Q: What does DFT-r2SCAN give for a Vac_B (q = 0) center (site 1 of 3) in VW3Cr2B4 (vanadium tungsten chromium boride) [C2] (30-atom supercell)?
A: The max. displacement of host atoms is 0.034 Å.

Q: What does DFT-r2SCAN give for a neutral B interstitial in Hf2AgCu [P4mm] (32-atom cell)?
A: The max. displacement of host atoms is 0.315 Å.

Q: What does DFT-r2SCAN give for a N_i (q = 0) center in intermetallic CaZn4Al2 [I4/mmm] (28-atom supercell)?
A: The max. displacement of host atoms is 0.168 Å.

Q: What does DFT-r2SCAN give for an Y_Sc (q = 0) center (site 5 of 6) in YSc6GaN8 (yttrium scandium gallium nitride) [Pmm2] (32-atom supercell) (remark: doubtful: the cells may differ in a second way, such as a distortion that only some of them made, so their differences needn't come from the stated change)?
A: The max. displacement of host atoms is 0.371 Å.

Q: What does DFT-r2SCAN give for a neutral O interstitial in Mg2WRh3 [P4/mmm] (24-atom cell)?
A: The max. displacement of host atoms is 0.386 Å.

Task: estimate the DFT-r2SCAN result for a neutral N interstitial in AlB2-type VB2 [P6/mmm] (24-atom cell).
Answer: max. displacement of host atoms 0.183 Å

Q: What does DFT-r2SCAN give for a Si_i (q = 0) center in ordered Sn0.5Si1.5GeC [Fmm2] (32-atom supercell)?
A: The max. displacement of host atoms is 1.005 Å.

Q: What does DFT-r2SCAN give for an Y_i (q = 0) center in YCuSi (yttrium copper silicide) [P63/mmc] (24-atom supercell)?
A: The max. displacement of host atoms is 1.065 Å.

Q: What does DFT-r2SCAN give for an Al_i (q = 0) center in intermetallic YAgAl [P31m] (54-atom supercell)?
A: The max. displacement of host atoms is 3.096 Å.

Q: What does DFT-r2SCAN give for an O_i (q = 0) center in intermetallic CaY2In9 [P4/mmm] (24-atom supercell)?
A: The max. displacement of host atoms is 0.157 Å.

Q: What does DFT-r2SCAN give for a N_i (q = 0) center in Ti3Rh2NiGaAl2 [Amm2] (27-atom supercell)?
A: The max. displacement of host atoms is 0.377 Å.

Q: What does DFT-r2SCAN give for a He_i (q = 0) center in intermetallic Ta4NbMo3 [Pmmm] (32-atom supercell)?
A: The max. displacement of host atoms is 0.150 Å.

Task: estimate the DFT-HSE06 result for an O_i (q = 0) center in high-pressure hexagonal Li2CO3 (36-atom supercell).
Answer: max. displacement of host atoms 0.713 Å

Q: What does DFT-r2SCAN give for an O_i (q = 0) center in intermetallic TiNbPdZn [P4mm] (32-atom supercell)?
A: The max. displacement of host atoms is 0.359 Å.

Q: What does DFT-r2SCAN give for a neutral O interstitial in Hf5Zr3N2 [C2/c] (40-atom cell)?
A: The max. displacement of host atoms is 0.063 Å.

Task: estimate the DFT-HSE06 result for a neutral S interstitial in Al2SSe2 [Imm2] (45-atom cell).
Answer: max. displacement of host atoms 1.084 Å